r²SCAN run on Hf₃ZrSb₂P₂ in P3m1 finished: ρλ along the worst axis = 52.2 ×10⁻¹⁶ Ω m²
r²SCAN+U shifted to the HSE06 gap run on Al₂VO₅ in Cmcm finished: theoretical excess of the optical onset over the energy gap = 0.20 eV, direct-transition absorption onset at α = 10 × 10⁴ cm⁻¹ = 4.61 eV, optical absorption coefficient for vertical transitions at a wavelength of 589 nm = 0.00 per μm, theoretical maximum power conversion efficiency of a 0.5 μm thick solar cell from direct absorption = 11.4 %